Simulation summary

SiF4 adsorbed on GaN(0001) with NH2 on 3/4 of the top Ga atoms and NH3 on the remaining 1/4, 0.95 intact molecules per nm² by HSE06-D3//r2SCAN+rVV10 (remark: not checked against measurements; the slab has an unscreened polarization field) -> E_ads (negative for stable adsorption) -0.30 eV